DFT results

TASK on r²SCAN geometries run on MgZnO2 (Pmc21) with 6.25% of the O sites occupied by H (2.6×10²¹ cm⁻³), ordered alloy, periodic array of neutral dopants, site beside 2 Mg and 2 Zn, at the undoped r2SCAN lattice, site symmetry m, no spin-orbit coupling (remark: not checked against measurements; another form is close in energy, and other methods may prefer it) finished: free electrons per dopant = 1
LAK on r²SCAN geometries run on amorphous InGaZnO_x (In/Ga/Zn molar ratio 2/3/1), Ga atom (bonded to 4 O; 3.94 Å from the defect) at an O vacancy with one H 2.5 Å away (charge -1; as H on metal; the missing O was bonded to 2 Ga and 1 Zn; the metals nearest to the vacant site are Ga at 1.4 Å, Zn at 1.6 Å, Ga at 2.9 Å, Ga at 3.4 Å and Zn at 3.4 Å) (remark: such values missed their lab check; a learned potential made the glass; metals trap two of the electrons, and in HSE06 such forms are almost never as stable as charge +1; the sign means little, as η is near 1) finished: NQCC C_Q for Ga-71 = -7.6 MHz
r²SCAN+rVV10 run on a regular Sn-Al bond with added 2 F near the interface of amorphous Al2O3 on SnO(001), 0.7 Å into the SnO from interface 1 (remark: one site in one model; one charge is only metastable; the same calculation in HSE06 missed its lab check) finished: (0/-2) charge transition level above the VBM of SnO = 0.13 eV
LAK ΔSCF on r²SCAN geometries run on amorphous InGaZnO_x (In/Ga/Zn molar ratio 2/1/3), In atom (neighbours O at 2.07, 2.14, 2.14, 2.20, 2.23 and 2.62 Å; nearest metal Zn at 2.86 Å; 2.53 Å from the defect) at interstitial H (charge +1; as a hydroxyl; nearest metals Zn at 2.4 Å, In at 2.5 Å, Zn at 2.7 Å, In at 2.7 Å and Ga at 3.0 Å) (remark: not checked against measurements; a learned potential made the glass; includes a lasting rearrangement of the glass; without the cell's charged background, about 0.2 eV higher per unit of positive charge) finished: In 3d core-level shift (CLS) from the mean In binding energy in the pristine film = 0.25 eV